Simulation summary

According to HSE, P on the In site (PIn) in cubic ordered In$_{0.25}$Al$_{0.75}$As [#215] (alloy with ordered site occupancies) has a P–As nearest-neighbour bond length for charge +2 of 2.38 Å, a magnitude of the P displacement from its lattice site for defect charge +2 of 0.03 Å, a P–As nearest-neighbour bond length for charge +1 of 2.45 Å, a magnitude of the P displacement from its lattice site for defect charge +1 of 0.01 Å, a P–As nearest-neighbour bond length for charge 0 of 2.52 Å and a magnitude of the P displacement from its lattice site for defect charge 0 of 0.01 Å.